First-principles data

MgVBe2 in P4/mmm; r2SCAN; computed bandgap 0.00 eV
SrFe$_2$SiO$_5$ in P4/nmm; r²SCAN+U; computed bandgap 2.46 eV
Ca$_2$Ga(CN$_2$)$_2$N in Cm; r2SCAN; computed bandgap 2.20 eV
yttrium zinc selenide (Y$_2$ZnSe$_4$) in Pnma; r²SCAN+rVV10; computed bandgap 2.24 eV
AuScO in Pbam; r2SCAN; computed bandgap 0.00 eV
clinopyroxene zinc metasilicate in C2/c, nonmagnetic calculation; r²SCAN+U; computed bandgap 4.21 eV
scandium manganese silicide (ScMn$_3$Si) in Pnma; r2SCAN; computed bandgap 0.00 eV
magnesium nickel palladium telluride (MgNi$_2$Pd$_9$Te$_2$) in P4/mmm; PBEsol; computed bandgap 0.00 eV